Computed values

* c-BAs, C incorporated on the As sublattice next to H in an interstitial position (C_As–Hᵢ), charge -1, C3v symmetry, local vibrational mode: the highest of 7 found about its light atoms, mainly a stretch of B-H: r2SCAN (remark: further local modes may be missing) mode kinetic energy fraction on the defect H 0.91, mode KE fraction on one B (1.21 Å from defect H) 0.09, angular deviation from ⟨111⟩ of the motion of the hydrogen atom in the defect 0 deg